First-principles data

Formula & Case & Method & Remark & Energy change on reactive adsorption of the gas-phase molecule (negative if exothermic) [eV] \\
\hline
SiMe3Cl adsorbed on bare β-Si3N4(10-10) & coverage 0.76 per nm², reacted: split into SiC3H9 (on N) and Cl (on Si), 1 Si-Cl bond opened & HSE06-D3//r²SCAN+rVV10 & not checked against measurements; other products may be lower & -4.12 \\
SiHCl3 on unpassivated, bare Ti(0001) & coverage 0.84 per nm², reacted: split into SiH (on Ti) and 3 × Cl (on Ti), 3 Si-Cl bonds opened & r²SCAN+rVV10 & this method missed its lab check; the slab's magnetism is unchecked; the slab's magnetism is probably much exaggerated; other products may be lower & -7.23 \\
O2/Ge(110):H, with each top-layer Ge bonded to a single H & coverage 0.74 per nm², reacted: split into OH (with H from the surface, on Ge) and O (on Ge), 1 O-O bond opened & rev-vdW-DF2//r²SCAN+rVV10 & not checked against measurements; other products may be lower & -3.18 \\
SiH3(NiPr2) adsorbed on fluorinated bixbyite In2O3(111), with 3.4 bridging F per nm² & coverage 0.56 per nm², reacted: its Si on 2 O, rearranged, and in the adsorbate 1 Si-H bond opened and 1 N-H bond formed, and in the surface 1 In-F and 1 In-O bonds opened & rev-vdW-DF2//r²SCAN+rVV10 & not checked against measurements; electrons probably enter the slab's conduction band, so it's sensitive to the cell and method; other products may be lower & -2.55 \\